Calculated properties

intermetallic Ba2AuGa3Sn4 in P-4m2
functional: r2SCAN
Vzz at the Au nucleus: -6.62 ×10²¹ V/m²
(Vxx − Vyy)/Vzz at the Au site: 0.00

Y3IrPtAgIn3 in P-6
functional: r2SCAN
Vzz at the Ir nucleus: 41.6 ×10²¹ V/m²
(Vxx − Vyy)/Vzz at the Ir site: 0.00
Ir quadrupolar coupling constant CQ (absolute value): 822 MHz
highest ν_NQR(Ir): 411 MHz

intermetallic Li8AuCd3 in Cm
functional: r2SCAN
Vzz at the Au nucleus: 7.99 ×10²¹ V/m²
(Vxx − Vyy)/Vzz at the Au site: 0.56
Au quadrupolar coupling constant CQ (absolute value): 106 MHz
highest ν_NQR(Au): 55.5 MHz

intermetallic Ba2AgAu in Pmc21
functional: r2SCAN
Vzz at the Au nucleus: 13.5 ×10²¹ V/m²
(Vxx − Vyy)/Vzz at the Au site: 0.60
Au quadrupolar coupling constant CQ (absolute value): 179 MHz
highest ν_NQR(Au): 94.9 MHz